Computed values

CoF₂/Co(0001) by rev-vdW-DF2 → d_min(Co_ads-Co_surf) 2.27 Å, smallest bond length between F of the adsorbate and Co of the surface 2.06 Å, cobalt–fluorine bond length in the adsorbate 1.84 Å
Co(NO)* on Al/Co-terminated CoAl(110) by rev-vdW-DF2 → d_min(Co_ads-Co_surf) 2.24 Å, smallest bond length between Co of the adsorbate and Al of the surface 2.55 Å, cobalt–nitrogen bond length in the adsorbate 1.64 Å, nitrogen–oxygen bond length in the adsorbate 1.17 Å